Formula, Symmetry, System, Theory, Remark, Result
CaSnSr, "F-43m, no. 216", -, r²SCAN, -, conduction-band effective mass 0.48 m_e
Pd5Zn, "P-62m, no. 189", "neutral v_Pd (next to 9 Pd and 3 Zn), supercell size: 36 atoms", HSEsol, -, DOS near EF (about ±0.4 eV) 0.825 states/eV per atom
MoTa3W2 (110), "P4/mmm, no. 123", d_slab = 6.8 Å, vdW-DF-cx, doubtful: it includes the strain energy of another functional's geometry, specific surface energy 3.48 J/m²
In2PSb, Pm, "neutral P vacancy (site 1 of 3), 24-atom cell", HSE06, -, calculated E_LUMO − E_HOMO 0.000 eV
Cl5NbRb2Se, "I4mm, no. 107", "neutral v_Nb, relative to the pure elements, supercell of 36 atoms", r²SCAN, -, formation energy 5.75 eV
SrZn4Si3, P4/mmm, "neutral Zn interstitial, 32-atom cell, from the pure elements", LDA, doubtful: it includes the strain energy of another functional's geometry, formation energy 1.11 eV
Ge2Pd6Sc, "P-62m, no. 189", -, PBEsol, -, incompressibility 161 GPa
AuRu2Sc3, "P4/mmm, no. 123", "neutral Au_Ru, relative to the pure elements, supercell of 24 atoms", MS-PBEl, doubtful: it includes the strain energy of another functional's geometry, formation energy -0.54 eV